Simulation summary

| Crystal | Symmetry | Case | Functional | Result |
|---|---|---|---|---|
| (0001)-oriented Ta2NbCo9 surface | R-3m | 6.2 Å thick | PBEsol+DMFT | largest screened d-shell local moment in the paramagnetic phase 0.474 μB; maximum instantaneous local moment of a d shell 1.728 μB; quasiparticle mass enhancement factor m*/mb 1.721 |
| BaRhPdSb2 | P4/nmm | (100) surface, 4.7 Å film | PBEsol+DMFT | largest screened d-shell local moment in the paramagnetic phase 0.063 μB; maximum instantaneous local moment of a d shell 1.166 μB; quasiparticle mass enhancement factor m*/mb 1.054 |
| PdV2Te6 | C2/m | two-dimensional (2D) nanosheet, 1L | PBEsol+DMFT | largest screened d-shell local moment in the paramagnetic phase 1.259 μB; maximum instantaneous local moment of a d shell 2.208 μB; quasiparticle mass enhancement factor m*/mb 2.466 |
| Fe2Pd3Au | P4/mmm | (110) surface, 3.9 Å film | PBEsol+DMFT | largest screened d-shell local moment in the paramagnetic phase 2.984 μB; maximum instantaneous local moment of a d shell 3.065 μB |
| B2 CoFe | - | germanium-for-iron substitution (Ge_{Fe}), 1-in-16 replacement | PBEsol+DMFT | largest screened d-shell local moment in the paramagnetic phase 2.360 μB; maximum instantaneous local moment of a d shell 2.649 μB |
| RhPt2Ni2Al5 | P4/mmm | - | PBEsol+DMFT | largest screened d-shell local moment in the paramagnetic phase 0.036 μB; maximum instantaneous local moment of a d shell 1.103 μB; quasiparticle mass enhancement factor m*/mb 1.081 |
| CaCo3Ga2 | P6/mmm | Sr substituting for Ca, 1 in 6 | PBEsol+DMFT | largest screened d-shell local moment in the paramagnetic phase 0.571 μB; maximum instantaneous local moment of a d shell 1.461 μB |
| Cu3VSSe3 | R3m | - | PBEsol+DMFT | largest screened d-shell local moment in the paramagnetic phase 0.037 μB; maximum instantaneous local moment of a d shell 1.774 μB |